monoclinic Cd2Zn6Se5STe2 [Cm, no. 8]
functional: HSE06
mean Se–neighbor distance (4 nearest neighbors): 2.536 Å
mean S–neighbor distance (4 nearest neighbors): 2.450 Å

triclinic Mg2Cd4Te3Se3 [P1, no. 1]
functional: HSE06
mean Se–neighbor distance (4 nearest neighbors): 2.651 Å

Sc5SiSe2S3 [C2/m]
functional: r²SCAN
mean Se–neighbor distance (4 nearest neighbors): 2.700 Å
mean S–neighbor distance (4 nearest neighbors): 2.642 Å

Pd3Se4 [C2/m]
functional: r²SCAN
mean Se–neighbor distance (4 nearest neighbors): 2.586 Å

MgHg4STe2Se2 [Pm]
functional: r²SCAN
mean Se–neighbor distance (4 nearest neighbors): 2.674 Å
mean Te–neighbor distance (4 nearest neighbors): 2.801 Å

monoclinic Hg2SeS [Cm, no. 8]
functional: PBEsol
mean Se–neighbor distance (4 nearest neighbors): 2.644 Å
mean S–neighbor distance (4 nearest neighbors): 2.559 Å

monoclinic Ag4Ge2S4TeSe [Cm, no. 8]
functional: HSE06
mean Se–neighbor distance (4 nearest neighbors): 2.612 Å
mean Te–neighbor distance (4 nearest neighbors): 2.719 Å

Cu2ZnGeTeSe3 [P1]
functional: r²SCAN
mean Se–neighbor distance (4 nearest neighbors): 2.432 Å

monoclinic Hg2Zn4S2Te3Se [Cm, no. 8]
functional: PBEsol
mean Se–neighbor distance (4 nearest neighbors): 2.592 Å
mean Te–neighbor distance (4 nearest neighbors): 2.659 Å

orthorhombic Sc5AgSe4S4 [Imm2, no. 44]
functional: HSE06
mean Se–neighbor distance (4 nearest neighbors): 2.682 Å